Computed values

Formula & Symmetry & Method & Result \\
\hline
AgTe$_{4}$Ti$_{2}$ & P$\bar{1}$, no. 2 & r2SCAN+rVV10 & volume scaling exponent of the magnetic moment 0.33; bulk modulus B 45.6 GPa \\
Sn$_{3}$Sr$_{2}$Zn$_{5}$ & P4mm, no. 99 & r2SCAN & mean net atomic charge of Sr from Bader analysis 1.39 e; mean net atomic charge of Zn from Bader analysis -0.12 e; mean net atomic charge of Sn from Bader analysis -0.72 e \\
AgS$_{3}$SeSn$_{2}$ & R$\bar{3}$m, no. 166 & r2SCAN+rVV10 & Se 4p-band center vs. E$_{F}$ (occupied states) -3.62 eV; occupation n_3p per S atom 4.6; S 3p-band center vs. E$_{F}$ (occupied states) -4.01 eV \\
AsTeTh & P4/nmm, no. 129 & r2SCAN+rVV10 & lightness in the CIE L*a*b* color space 64; CIELAB a* 0.00; CIELAB yellow-blue coordinate b* -8; chroma C* 8 \\